DFT results

MnP-type nickel monosilicide, (001) plane strained biaxially by +1%
functional: DFT-PBE
maximum distance from Ni to its first-shell neighbors: 2.715 Å
ε⊥ (normal to the (001) plane): -0.880 %

Mn2Fe3Ni5 (P2/m), +1.5% biaxial strain in the (001) plane
functional: DFT-PBE
maximum distance from Ni to its first-shell neighbors: 2.644 Å
ε⊥ (normal to the (001) plane): -1.253 %